Computed values

HISS predicts that a Ga vacancy near the interface of Al2O3 on As-terminated In0.5Ga0.5As(001) (5.4 Å into the In0.5Ga0.5As from interface 2, the lower As-terminated (001) face of In0.5Ga0.5As against Al2O3, at a site bonded to 4 As) (remark: one site in one model; one charge is only metastable; the defect moves or rebonds away from this site; includes a wider rearrangement of the stack; the same calculation in HSE06 missed its lab check) has a transition level above valence band of In0.5Ga0.5As (-1/-2) of 1.08 eV and a transition level above valence band of In0.5Ga0.5As (-1/-3) of 0.96 eV. PBEsol ΔSCF on r2SCAN geometries gives an O atom (bonded to 2 Hf at 2.12 to 2.23 Å and 2 Zr at 2.20 to 2.33 Å; 3.2 Å from the defect's centre; 4.0 Å into the orthorhombic Hf0.5Zr0.5O2 from the electrode's outer plane that the polarization points towards) at interstitial O (1.9 Å into the orthorhombic Hf0.5Zr0.5O2 from the electrode's outer plane that the polarization points towards) in a stack of W(001)/orthorhombic Hf<sub>0.5</sub>Zr<sub>0.5</sub>O<sub>2</sub>/W(001) stack with 6.0 extra O atoms per nm² (remark: atoms' shifts narrowly missed their lab check; one small model of the interface; the stack has a lower, rebuilt form; includes a wider rearrangement of the stack) a core-level O 1s binding-energy shift (relative to the same atom without the defect) of -0.49 eV, an initial-state part of the O 1s shift (relative to the same atom without the defect) of -0.43 eV and a final-state (screening) part of the O 1s shift (relative to the same atom without the defect) of -0.06 eV. optB86b-vdW on r2SCAN geometries gives Ta migration by the vacancy mechanism in RuSi (Pm-3m) (on Ru's site, paired with a vacancy of Ru) (remark: the same calculation in r2SCAN missed its lab check; an upper bound) an activation energy of diffusion at a fixed vacancy concentration of 3.22 eV. PBE0-D3(BJ)//ωB97X-D3(BJ) gives the product complex of the gas-phase ligand exchange GeH2(CH3)2 + Al(CH3)3 → GeH(CH3)3 + AlH(CH3)2 (singlet) (remark: not checked against measurements) an enthalpy at 298 K relative to the separated reactants of -24.3 kJ/mol. LC-ωPBE gives a Si dangling bond (backed by one Ge, one O and one Si) near the interface of HfO2/SiO2 on Si0.5Ge0.5(001) strained to Si (0.7 Å into the Si0.5Ge0.5 from interface 1, the upper (001) face of Si0.5Ge0.5 against SiO2, total charge 0, reaction: Si• + H2 → Si-H + H) (remark: one path at one site in one model; the same calculation in HSE06 missed its lab check) a reaction energy from separated reactants to separated products of 0.87 eV. G0W0@ωB97X-D3(BJ)//ωB97X-D3(BJ) predicts that gaseous n-C3F7OCF=CF2 (name: perfluoro(propyl vinyl ether)) has a binding energy of occupied level 7 (counted from the highest, with levels of like energy grouped) of 17.0 eV, a binding energy of occupied level 8 (counted from the highest, with levels of like energy grouped) of 17.5 eV, a binding energy of occupied level 9 (counted from the highest, with levels of like energy grouped) of 17.7 eV, a binding energy of occupied level 10 (counted from the highest, with levels of like energy grouped) of 18.2 eV, a binding energy of occupied level 11 (counted from the highest, with levels of like energy grouped) of 19.2 eV and a binding energy of occupied level 12 (counted from the highest, with levels of like energy grouped) of 20.0 eV. ωB97M-V/SMD//B3LYP-D4 gives the wet-etch step in which aqueous OH⁻ breaks the Si-O bond of SiH<sub>3</sub>-OSiH<sub>3</sub> (a cluster representing HSQ) (3 further explicit waters, etchant at 1 mol/L, associative path) (remark: this method missed its lab check) a gas-phase electronic part of the Gibbs energy barrier at 25 °C of -71.3 kJ/mol, a continuum solvation part of the Gibbs energy barrier at 25 °C of 46.0 kJ/mol, a zero-point part of the Gibbs energy barrier at 25 °C of 6.3 kJ/mol, a thermal enthalpy part of the Gibbs energy barrier at 25 °C of -2.1 kJ/mol and an entropic (-TΔS) part of the Gibbs energy barrier at 25 °C of 53.0 kJ/mol. hybrid DFT (HSE06) predicts that Ir on Al's site in α-Al2O3 (R-3c) (charge +3, spin 3/2, about C3 symmetry, nucleus: O with 3 Al at 1.92 to 2.15 Å and 1 Ir at 1.94 Å, 1.94 Å from the atom with the most spin, mean of 3 alike) has a net p spin on the atom (in its PAW sphere) of 0.074 electrons. r2SCAN on HSE06 geometries predicts that Ti-site Y in rutile TiO<sub>2</sub> (charge 0, spin 1/2, about C1 symmetry, nucleus: O with 3 Ti at 1.95 to 1.99 Å, 2.73 Å from the atom with the most spin) (remark: in a test radical the isotropic part was over 25% off the all-electron value) has an isotropic ¹⁷O hyperfine coupling a of -7.98 MHz and an axial ¹⁷O hyperfine coupling b (A∥ = a + 2b) of -6.05 MHz. DFT (r2SCAN) gives an α-In2Se3-type monolayer of AlInSSe2 (Se-Al-S-In-Se from the bottom) (the polar form is the one with its fourfold metal below, in a form that is polar, but stacked as AbBaC, on the polar form's lattice) (remark: not checked against measurements) an energy relative to the polar form of 2.30 meV per 5-atom cell. r2SCAN+rVV10//rev-vdW-DF2 predicts that the reaction HCHO* → CH2* + O* on Ir(111) precovered with 1.9 (MeCp) per nm² (1.61 nm² cell) (remark: not checked against measurements; an adsorbed state may be short-lived) has a reaction energy (each species adsorbed separately) of -0.26 eV. rev-vdW-DF2//r2SCAN+rVV10 gives the removal of one surface atom as SiF(g) on Si(100)-(2×1), with one Br on each dimer atom, after replacing 5.1 Br per nm² by F (1.18 nm² cell) (remark: not checked against measurements; an upper bound) a removal energy (at the easiest site found, with any ligands taken from the surface) of 5.53 eV. HSEsol gives a pair made of Hf-site Lu and Li at an interstitial site in monoclinic HfO<sub>2</sub> (in its lowest form at each charge) (remark: not checked against measurements) a transition level above valence band (+1/0) of 0.22 eV, a pressure coefficient of the transition level's height above the valence band (+1/0) of 2 meV/GPa and a pressure coefficient of the transition level's depth below the conduction band (+1/0) of 9 meV/GPa. r2SCAN+rVV10 gives the reaction O-VO(OiPr)2* + H → O-VO(OiPr)(OCMe2)* + H2 (hydrogen abstraction by a radical; following O-H* + VO(OiPr)3 → O-VO(OiPr)2* + iPrOH; the grafted V is bonded to one O of the surface) on hydroxylated α-cristobalite SiO<sub>2</sub>(101) with 4.9 single silanols per nm² (1.63 nm² cell) a H-H distance at the transition state (a bond that the reaction forms) of 1.18 Å, a C-H distance at the transition state (a bond that the reaction breaks) of 1.19 Å and a lower bound on the transition state's imaginary frequency of 588 cm-1. r2SCAN+rVV10//rev-vdW-DF2 gives SiBrI<sub>3</sub>(ads) → SiBrI<sub>2</sub>(ads) + I(ads) on HfSi(210) (Si termination, b < c < a setting) (remark: the same calculation in rev-vdW-DF2 missed its lab check; it probably has a faster way to split; a reactant or product has no intact minimum) an energy of the transition state relative to the gas-phase reactant of -3.35 eV. PBEsol on rescaled r2SCAN geometries gives I trapped at a vacancy of Co in CoSi (P2<sub>1</sub>3) (I next to 6 Co and 7 Si, one Si atom moved from its own site to a site of Co, including the vacancy's formation, I taken from HI with release of H2, removed Co referred to the pure element) (remark: not checked against measurements) a solution energy (without zero-point energy) of 9.11 eV and a solution energy (with zero-point energy from r2SCAN) of 9.14 eV. r2SCAN+rVV10 predicts that a free-standing (110) film of 4 cation layers cut from rutile (P42/mnm) GeO2 (2×1 cell, with 1 × (O replaced by 2 Cl) on each face per 36 Å² cell) (remark: not checked against measurements) has an effective coordination number in cation layer 1 (counted from the surface, mean of both faces) of 5.5 and an effective coordination number in cation layer 2 (counted from the surface, mean of both faces) of 5.9. r2SCAN with semicore states gives an O atom (bonded to 4 Zn at 1.92 to 2.03 Å) (the lower in coupling of 2 such) in amorphous ternary oxide containing indium and zinc in a mole ratio of 1 to 5 (defect-free, quenched sample 3) (remark: such values missed their lab check; a learned potential made the glass; the sign means little, as η is near 1) a quadrupole coupling C_Q of ¹⁷O of -1.63 MHz. RPBE//rev-vdW-DF2 gives the reaction MoH2Cp2* + H* → MoHCp2* + H2* on Si-terminated Mo5Si3(110) (remark: this method puts whole depositions too far uphill) a reaction energy (each species adsorbed separately) of 0.07 eV. HISS gives an O vacancy with added F near the interface of nitrided SiO2 on the polar faces of 4H-SiC (0.9 Å into the amorphous SiO2 from interface 1, the Si face, (0001), of 4H-SiC against nitrided SiO2) (remark: one site in one model; not checked against measurements) a binding energy (positive if bound) relative to a free F atom (charge +1 before and after) of 6.92 eV, a binding energy (positive if bound) relative to a free F atom (charge 0 before and after) of 4.60 eV, a binding energy (positive if bound) relative to a free F atom (Fermi level at the VBM of 4H-SiC) of 6.12 eV, a binding energy (positive if bound) relative to a free F atom (Fermi level at mid-gap of 4H-SiC) of 5.43 eV and a binding energy (positive if bound) relative to a free F atom (Fermi level at the CBM of 4H-SiC) of 4.95 eV. optB88-vdW//rev-vdW-DF2 predicts that the bond-breaking step CH<sub>3</sub>OH* → CH<sub>3</sub>O* + hydrogen adatom on molybdenum (321) with a preadsorbed (CH<sub>3</sub>)<sub>3</sub>CN density of 3.0 nm⁻² (1.67 nm² cell) (remark: not checked against measurements; the layer has a lower arrangement that the search missed; the search may have missed a lower arrangement of the layer) has a reaction energy (each species adsorbed separately) of -1.80 eV. r2SCAN+rVV10 gives the reaction Si-O + HBr → Si-Br + H-O of one molecule with one Si-O bond in amorphous SiO<sub>2</sub> containing one OH for every six silicon atoms (simulated as Si<sub>36</sub>O<sub>75</sub>H<sub>6</sub>) (at one 1.61 Å bond picked as typical, with the attacked Si bonded to 4 O, and the leaving O to 2 Si at an angle of 170° to the bond) (remark: this method missed its lab check on reaction energies; the glass is a bond-switching model; the attacked bond doesn't fully break) a reaction energy (from the free gas and the empty glass, negative if favourable) of 1.27 eV. detailed balance with unit sticking on optB88-vdW//rev-vdW-DF2 predicts that the CH<sub>2</sub>CHCCH adsorbate on Rh(100) (remark: the same calculation in rev-vdW-DF2 missed its lab check on binding energies) has a log10 of the desorption rate constant in s⁻¹ (200 °C) of -22.6, a log10 of the desorption rate constant in s⁻¹ (300 °C) of -15.3 and a log10 of the desorption rate constant in s⁻¹ (400 °C) of -10.2. DFT (r2SCAN) predicts that Li/Zr co-doped zinc-blende GaN (12.5% Li and 25% Zr, as fractions of cation sites) (stress-free, one quasi-random Ga30Zr12Li6N48 cell) (remark: not checked against measurements) has an energy relative to the wurtzite phase of 97.4 meV per formula unit. HSE06 (partly with r2SCAN force constants) + T-matrix and Boltzmann transport predicts that F at an interstitial site in diamond (C) (charge -1, no free-carrier scattering, 1e20 defects/cm³) (remark: the same calculation in r2SCAN missed its lab check on dopants that give free carriers; may not be converged in the phonon mesh; from a small supercell, whose images affect the defect strongly; rough, as an atom is too loosely held to be harmonic) has a lattice thermal conductivity at 300 K (with only the defect's force-constant change, as if it had no mass) of 722 W/(m K). PW6B95-D3(BJ)//ωB97X-D3(BJ) predicts that the reactant complex of the gas-phase protolysis Sc(Me-amd)3 + N2H4 → Sc(Me-amd)2(NH2NH) + HMe-amd (singlet; HMe-amd: N,N'-dimethylacetamidine, Me-amd: N,N'-dimethylacetamidinate) (remark: not checked against measurements) has an enthalpy at 298 K relative to the separated reactants of -56.0 kJ/mol. harmonic transition-state theory on r2SCAN+rVV10//rev-vdW-DF2 gives WCl<sub>5</sub>* → WCl<sub>4</sub>* + Cl* on tetragonal WSi<sub>2</sub>(112), Si-terminated, 4.8 CH<sub>3</sub> nm⁻² precoverage (1.24 nm² cell) (remark: the same calculation in rev-vdW-DF2 missed its lab check on clean surfaces' barriers; an adsorbed state may be short-lived; the surface itself rearranges; the layer rearranges into a higher form than its reference, and a lower one may exist; getting through the layer probably has a higher barrier; may be too fast, as any rise to the separated fragments isn't counted) a log10 of the forward rate constant in s⁻¹ (200 °C) of 1.6, a log10 of the forward rate constant in s⁻¹ (300 °C) of 3.4 and a log10 of the forward rate constant in s⁻¹ (400 °C) of 4.7. PW6B95-D3(BJ)//ωB97X-D3(BJ) predicts that the gas-phase ligand exchange Ru(acac)3 + BH3 → RuH(acac)2 + BH2OC(CH3)(CHC(CH3)(O)) (acac: acetylacetonate) (remark: not checked against measurements) has a transition-state enthalpy at 298 K (relative to the separated reactants, doublet path, step 1 of 2) of -29.2 kJ/mol. HSE06 on r2SCAN geometries predicts that a Zn atom (bonded to 4 O; to 5 O without the defect; 3.17 Å from the defect) at interstitial H (charge +1; as a hydroxyl; nearest metals Zn at 2.4 Å, Ga at 2.4 Å, Ga at 2.5 Å, Zn at 2.6 Å and Ga at 2.7 Å) in amorphous Ga-Zn oxide (Ga:Zn = 2:1) (remark: such values missed their lab check; a learned potential made the glass) has a quadrupole coupling C_Q of ⁶⁷Zn of 20.6 MHz. HSE06 ΔSCF on r2SCAN geometries predicts that a Zn atom (neighbours O at 2.00, 2.02, 2.08, 2.12 and 2.13 Å; nearest metal In at 3.02 Å) in amorphous phase of In-Ga-Zn-O with 4:1:1 cation stoichiometry (defect-free, quenched sample 7) (remark: not checked against measurements; a learned potential made the glass) has a core-level Zn 2p binding-energy shift (relative to its element's mean in the defect-free film) of -0.37 eV. hybrid DFT (HSE06) gives V_Si near the interface of HfO<sub>2</sub>/SiO<sub>2</sub> on Si(110) (0.8 Å into the Si from interface 1, the upper (110) face of Si against SiO2, at a site bonded to 1 O + 3 Si, Fermi level at the VBM of Si, against Si) (remark: one site in one model; includes a wider rearrangement of the stack; not checked against measurements) a formation energy (charge +1) of 2.18 eV, a formation energy (charge 0) of 1.90 eV and a formation energy (charge -2) of 4.70 eV. DFT (r2SCAN) gives interstitial O near the interface of amorphous Al2O3 on amorphous SiO2 (5.5 Å into the amorphous Al2O3 from interface 2, bonded to 1 O at charge +2, bonded to 2 Al at charge -2, Fermi level at the VBM of amorphous Al2O3, against O2 molecules) (remark: one site in one model; the defect moves or rebonds away from this site; not converged with the cell's size; its depth differs with its charge; not checked against measurements) a formation energy (charge -2) of 3.09 eV.